Simulation summary

layered Ruddlesden-Popper perovskite Ca₅Zr₄O₁₃, at 0 K, fixed strain, monodomain, Cmc2_1 at zero stress, axes a ≤ b from the undistorted RP cell by PBEsol (remark: not checked against measurements) → a-axis static dielectric constant 29.2, b-axis static k value 29.2, static permittivity parallel to the c axis 30.5